Calculated properties

CaI₆MgRb₂ in Pm, no. 6 / rVV10 / Debye temperature from elastic constants 122.9 K
HfPSiZr in R3m, no. 160 / DFT (PBEsol) / Debye temperature from elastic constants 304.0 K
ordered Hf₀.₅Zr₀.₅CoAs in P4̄m2, no. 115 / BEEF-vdW / Debye temperature from elastic constants 389.5 K
AlLaNiZn in R3m, no. 160 / DFT (PBEsol) / Debye temperature from elastic constants 275.1 K
As₂Ga₂InN in Imm2, no. 44 / PET-OMAD-S (machine-learned potential) / Debye temperature from elastic constants 315.1 K
AlCuPt₂ in Cmmm, no. 65 / PET-OMAD-S (machine-learned potential) / Debye temperature from elastic constants 321.2 K
InGa2BAs4 in R3m / DFT (PBEsol) / Debye temperature from elastic constants 319.6 K
MgAuPd2 in P4/mmm / DFT (PBEsol) / Debye temperature from elastic constants 287.6 K
Cs2FeGeTe4 in I-42m / DFT (PBEsol) / Debye temperature from elastic constants 130.7 K
Cd₂MnS₃ in P6₃mc, no. 186 / DFT (PBEsol) (remark: not the ground state) / Debye temperature from elastic constants 226.8 K
AlCuGaIr in Cmme, no. 67 / DFT (PBEsol) / Debye temperature from elastic constants 399.8 K
Al₂GaGe₂RuSc₃ in Amm2, no. 38 / DFT (PBEsol) / Debye temperature from elastic constants 472.2 K
Ga₂HfZn in P4/mmm, no. 123 / hybrid DFT (HSE06) / Debye temperature from elastic constants 348.1 K
Ge₂Ni in Pnnm, no. 58 / SevenNet-0 (machine-learned potential) / Debye temperature from elastic constants 236.9 K
YSi2NbO8 in I-4 / DFT (PBEsol) / Debye temperature from elastic constants 677.9 K
InGa5Sb6 in Pmm2 / PET-OMat-S (machine-learned potential) / Debye temperature from elastic constants 229.7 K